* GaAlNAs (Cm), neutral Al-on-Ga antisite (next to 3 N), 36-atom cell: PBEsol density of states within about 0.4 eV of the Fermi energy 0.073 states/eV per atom
* ordered Hf$_{0.2}$Ti$_{0.8}$SeTe (No. 156): r2SCAN+D3(BJ) density of states within about 0.4 eV of the Fermi energy 0.418 states/eV per atom
* Pd$_3$ErS$_4$ (No. 223), neutral erbium vacancy (VEr), supercell of 32 atoms: PBEsol density of states within about 0.4 eV of the Fermi energy 0.652 states/eV per atom, degree of spin polarisation around E$_F$ -76.42 %, total spin moment per cell 8.264 μB, maximum atom-resolved spin moment 2.626 μB
* RuIr3 (P4/mmm): HSEsol density of states within about 0.4 eV of the Fermi energy 0.719 states/eV per atom
* Sc$_5$C (No. 166), substitutional boron on the carbon site (BC), 1 in every 4 substituted: LDA density of states within about 0.4 eV of the Fermi energy 1.467 states/eV per atom
* La$_8$AsTe$_4$S$_3$ (No. 166), substitutional bromine on the sulfur site (BrS), 1 in every 6 substituted: mBEEF density of states within about 0.4 eV of the Fermi energy 0.494 states/eV per atom
* AgCo$_2$S$_4$ (No. 141), substitutional lead on the silver site (PbAg), 1 in every 4 substituted: r²SCAN density of states within about 0.4 eV of the Fermi energy 0.301 states/eV per atom
* Ni$_7$Ta (No. 187): OFR2 density of states within about 0.4 eV of the Fermi energy 1.452 states/eV per atom
* SnGa$_4$Pd$_3$Ba$_2$ (No. 21), neutral gallium vacancy (VGa) (site 1 of 3), supercell of 30 atoms: r2SCAN+SOC density of states within about 0.4 eV of the Fermi energy 0.488 states/eV per atom
* TiAl3-type InPd$_3$, substitutional rhenium on the indium site (ReIn), 1 in every 8 substituted: optB86b-vdW density of states within about 0.4 eV of the Fermi energy 0.614 states/eV per atom
* Fe$_3$Mn$_3$Ge$_2$ (No. 187), substitutional aluminum on the germanium site (AlGe) (site 1 of 2), 1 in every 6 substituted: PBEsol density of states within about 0.4 eV of the Fermi energy 0.993 states/eV per atom, degree of spin polarisation around E$_F$ 7.52 %, total spin moment per cell 29.48 μB, maximum atom-resolved spin moment 1.672 μB
* Ag$_3$AuSc$_2$ (No. 99), substitutional magnesium on the scandium site (MgSc) (next to 9 Ag and 1 Au), 1 in every 8 substituted: HSE06 density of states within about 0.4 eV of the Fermi energy 0.351 states/eV per atom
* Mn$_4$WTi (No. 216), neutral titanium vacancy (VTi), supercell of 24 atoms: LDA density of states within about 0.4 eV of the Fermi energy 1.402 states/eV per atom
* Ni$_2$Fe (No. 189), neutral iron vacancy (VFe) (site 1 of 2), supercell of 27 atoms: HSE06 (remark: doubtful: the cells may be in different spin or electronic states, so their differences needn't come from the stated change) density of states within about 0.4 eV of the Fermi energy 0.290 states/eV per atom, degree of spin polarisation around E$_F$ -18.27 %, total spin moment per cell 41.47 μB, maximum atom-resolved spin moment 3.483 μB
* AlNiGe (No. 216): MS-B86bl density of states within about 0.4 eV of the Fermi energy 0.327 states/eV per atom
* ordered Sc$_5$Sb$_{1.5}$As$_{1.5}$ (No. 189), substitutional phosphorus on the arsenic site (PAs), 1 in every 6 substituted: HSE06 density of states within about 0.4 eV of the Fermi energy 0.582 states/eV per atom
* Sr3NbTi2O9 (P-3m1): r2SCAN+D3(BJ)-ATM density of states within about 0.4 eV of the Fermi energy 0.192 states/eV per atom
* ordered Ba$_{0.5}$Sr$_{0.5}$MgSi (No. 99), neutral silicon vacancy (VSi) (site 1 of 2), supercell of 24 atoms: PBEsol density of states within about 0.4 eV of the Fermi energy 0.400 states/eV per atom
* Co$_3$Ru$_3$WTi (No. 115): MGGAC density of states within about 0.4 eV of the Fermi energy 0.995 states/eV per atom
* SnHgCu$_2$SeTe$_3$ (No. 8), substitutional arsenic on the selenium site (AsSe), 1 in every 4 substituted: PBEsol density of states within about 0.4 eV of the Fermi energy 0.251 states/eV per atom
* Cu$_9$Pd$_2$Rh (No. 123): WC density of states within about 0.4 eV of the Fermi energy 0.583 states/eV per atom
* Au$_4$Pd$_5$Mg$_4$ (No. 12): HSE06 density of states within about 0.4 eV of the Fermi energy 0.281 states/eV per atom
* SnAuAg$_2$ (No. 123), neutral tin vacancy (VSn), supercell of 32 atoms: r²SCAN density of states within about 0.4 eV of the Fermi energy 0.300 states/eV per atom
* MgScCo4B4 (P4/mmm), Ag substituting for Mg, 1 in 4: PBEsol density of states within about 0.4 eV of the Fermi energy 0.392 states/eV per atom
* CsCl-type FeSi, substitutional arsenic on the silicon site (AsSi), 1 in every 16 substituted: r²SCAN density of states within about 0.4 eV of the Fermi energy 0.594 states/eV per atom
* Al$_2$ZnPtCa (No. 107): r2SCAN+SOC density of states within about 0.4 eV of the Fermi energy 0.457 states/eV per atom
* Pd$_2$Se$_3$ (No. 167), substitutional tellurium on the selenium site (TeSe), 1 in every 24 substituted: TM density of states within about 0.4 eV of the Fermi energy 0.533 states/eV per atom
* MgIrZn2 (I-4m2): vdW-DF2 density of states within about 0.4 eV of the Fermi energy 0.416 states/eV per atom
* Zn$_4$CuCa$_2$Si$_3$ (No. 21), substitutional antimony on the silicon site (SbSi) (4-fold site), 1 in every 9 substituted: PBEsol density of states within about 0.4 eV of the Fermi energy 0.251 states/eV per atom
* Sn$_2$Pd (No. 225): LAK (remark: doubtful) density of states within about 0.4 eV of the Fermi energy 0.375 states/eV per atom
* Cu$_2$La$_2$O$_5$ (No. 55): r2SCAN+SOC density of states within about 0.4 eV of the Fermi energy 0.242 states/eV per atom
* AuRhMg$_2$ (No. 123), substitutional copper on the gold site (CuAu), 1 in every 8 substituted: SG4 density of states within about 0.4 eV of the Fermi energy 0.296 states/eV per atom